Computed values

Formula & System & Method & Remark & Core-level Si 2p3/2 binding energy (from the vacuum level of the adsorbate-free surface, calibrated to one measured line) [eV] & Core-level Si 2p3/2 binding-energy shift (relative to the substrate's own line) [eV] \\
\hline
F-terminated Si(100)-(2×1) (one F per dimer atom) & surface Si atom (bonded to F and 2 Si, and to C of the adsorbate; 1.4 Å below the adsorbate-free surface's top heavy atom) beside reacted acetic acid (inserted into a surface Si-Si bond), at a coverage of 0.85/nm² & HSE06 ΔSCF on r²SCAN+rVV10 geometries & other products may be lower & 107.04 & 1.32 \\